Calculated properties

Task: estimate the DFT (r2SCAN) result for TiTa2Mn (P4/mmm).
Answer: atomic volume 16 Å3/atom